Simulation summary

## Cs2TlVF6, (110) film, about 13 Å thick
HSE results
remark: doubtful
calculated bandgap energy: 2.49 eV

## SnPt3Se8 (space group P-3m1), In substituting for Pt (site 1 of 2), 1 in 9
HSE06+D3(BJ) results
D(E) averaged from about 0.4 eV below to about 0.4 eV above EF: 0.092 states/eV per atom

## TbAgTe2 (space group P-421m), (100) surface, 6.9 Å film
DFT-LDA results
remark: not the ground state; doubtful: it includes the strain energy of another functional's geometry
surface energy σ: 0.54 J/m^2

## orthorhombic Sr2SiO4 (space group Fddd)
rigid-ion Morse (force field) results
remark: without LO-TO splitting
ω_max(Γ): 885 cm^-1

## tetragonal NiRu2Y3 (space group P4/mmm), (101) surface, slab thickness = 9.6 Å
r²SCAN results
average nearest-neighbor distance: 2.716 Å
vertical distance between the film's topmost and bottommost nuclei: 8.386 Å
minimum nearest-neighbour distance: 2.613 Å

## Mn3MoTi2, slab model of the (110) surface, approximately 8 Å thick, with Fe on the outermost Mn sites
GGA-PBEsol results
D(E) averaged from about 0.2 eV below to about 0.2 eV above EF: 1.003 states/eV per atom
spin polarization around the Fermi energy: -24.92 %
largest on-site spin moment: 0.820 μ_B

## orthorhombic Ag5Pt5Sr2 (space group Pmmm), Pt-site Au (AuPt) (next to 5 Ag and 3 Pt), 1 out of 10
GGA-PBEsol results
D(E) averaged from about 0.4 eV below to about 0.4 eV above EF: 0.376 states/eV per atom

## monoclinic Zn2Hg2CdSe5 (space group Cm), Zn-site Ga (GaZn) (site 1 of 2), 1 out of 6
r²SCAN results
a-axis length: 7.310 Å
lattice parameter b: 4.225 Å
unit-cell parameter c: 17.61 Å
doped-site bond distance d_avg, averaged over the 4 nearest neighbours: 2.513 Å
volumetric strain based on volume per atom: 1.382 %

## orthorhombic SnCsF3 (space group Pnma), (010) surface, slab thickness = 6.8 Å
DFT-LDA results
conduction band minimum below the vacuum level: 2.16 eV

## tetragonal Zn3La2Ca (space group P4/mmm)
r²SCAN results
a-axis length: 3.734 Å
unit-cell parameter c: 11.15 Å

## hexagonal Cd3CuSc3Si2 (space group P-62m)
SevenNet-l3i5 (machine-learned potential) results
c44: 42.10 GPa
highest Γ-point phonon frequency of the simulation cell: 275.3 cm^-1
ν (Hill average): 0.348
longitudinal wave speed cL in a polycrystal: 4.862 km s⁻¹
transverse wave speed cT in a polycrystalline solid: 2.347 km s⁻¹
θD from the mean sound velocity: 294.0 K

## monoclinic TaLaO4, La-site Ba (BaLa), 1 out of 4
r²SCAN results
calculated largest energy gap near the Fermi level: 2.821 eV
calculated energy gap between occupied and unoccupied states: 0.989 eV

## hexagonal Al6ZrSc2 (space group P6/mmm), Zr-site Ti (TiZr), 1 out of 6
r²SCAN results
a-axis length: 7.687 Å
unit-cell parameter c: 3.163 Å
doped-site bond distance d_avg, averaged over the 14 nearest neighbours: 2.990 Å
volumetric strain based on volume per atom: -0.651 %

## triclinic Sn2NbS5Se (space group P1)
r²SCAN+D3(BJ) results
a-axis length: 3.593 Å
lattice parameter b: 5.918 Å
unit-cell parameter c: 9.918 Å

## monoclinic Ga4In4SeTe7 (space group Pm), Ga-site Si (SiGa) (site 2 of 4), 1 out of 8
HSE06+D3(BJ) results
calculated largest energy gap near the Fermi level: 0.334 eV
calculated energy gap between occupied and unoccupied states: 0.000 eV

## orthorhombic SnHfGe2O8 (space group Cmmm), (100) surface, slab thickness = 9.7 Å
HSE results
calculated min. direct gap: 2.466 eV

## BaPdCu5P2 (space group P4/mmm), neutral P-on-Pd antisite, 36-atom cell
r²SCAN results
mean outward relaxation of the nearest neighbours around the defect: -0.094 Å
greatest distance moved by any host atom: 0.197 Å

## trigonal Ga4Co2Hf3 (space group P3), neutral missing Co atom (VCo) (next to 3 Ga and 6 Hf), vs. pure elements, 27 atoms/cell
PET-OMat-S (machine-learned potential) results
energy of formation: 1.69 eV

## delafossite PdRhO2, (10-10) surface, slab thickness = 5.2 Å
GGA-PBEsol results
D(E) averaged from about 0.2 eV below to about 0.2 eV above EF: 0.627 states/eV per atom

## tetragonal Pd2SrGe2 (space group I4/mmm)
r²SCAN results
E_f: -0.74 eV atom⁻¹

## tetragonal CuNaC2 (space group P4/mmm), (110) surface, slab thickness = 15.8 Å
HISS results
calculated bandgap energy: 2.75 eV

## rhombohedral Co5Rh2 (space group R-3m)
SevenNet-l3i5 (machine-learned potential) results
bulk modulus K: 244 GPa

## tetragonal AlSc2Si2 (space group P4/mbm), (100) surface, slab thickness = 9.8 Å
GGA-PBEsol results
E_vac − EF: 3.56 eV

## trigonal Cu4NiCo (space group P3m1)
GGA-PBEsol results
c13: 111.1 GPa
c33: 329.2 GPa
c44: 61.84 GPa
largest on-site spin moment: 1.622 μ_B
ν (Hill average): 0.326
longitudinal wave speed cL in a polycrystal: 5.537 km s⁻¹

## trigonal AlMo2 (space group P-3m1), neutral antisite Al on the Mo sublattice (AlMo), periodic cell with 27 atoms
r²SCAN+SOC results
D(E) averaged from about 0.4 eV below to about 0.4 eV above EF: 0.455 states/eV per atom

## tetragonal CuMgCa (space group P4/nmm), (100) surface, slab thickness = 12.7 Å
r²SCAN results
D(E) averaged from about 0.2 eV below to about 0.2 eV above EF: 0.566 states/eV per atom

## LiRuO3 (space group P21/m), (001) surface, 7.1 Å film
MACE-MPA-0 (machine-learned potential) results
surface energy σ: 0.61 J/m^2

## monoclinic InSb3Se6 (space group P2_1/m)
MACE-MPA-0 (machine-learned potential) results
G_VRH: 8.20 GPa
VRH Young's modulus: 20.43 GPa
ν (Hill average): 0.246
longitudinal wave speed cL in a polycrystal: 2.168 km s⁻¹
transverse wave speed cT in a polycrystalline solid: 1.258 km s⁻¹
θD from the mean sound velocity: 132.9 K

## tetragonal InCuPd6 (space group P4/mmm)
r²SCAN results
a-axis length: 3.933 Å
unit-cell parameter c: 7.782 Å

## hexagonal ThRaN2 (space group P6_3/mmc), neutral missing N atom (VN), vs. pure elements, 32 atoms/cell
r²SCAN results
energy of formation: 2.92 eV

## Sr2ZrTaO6 (space group P-1), neutral O vacancy (site 3 of 3), 30-atom cell
r²SCAN results
D(E) averaged from about 0.4 eV below to about 0.4 eV above EF: 0.268 states/eV per atom

## triclinic Ga4Au7Y3 (space group P-1), neutral missing Y atom (VY) (site 2 of 2), periodic cell with 28 atoms
MS0 results
D(E) averaged from about 0.4 eV below to about 0.4 eV above EF: 0.428 states/eV per atom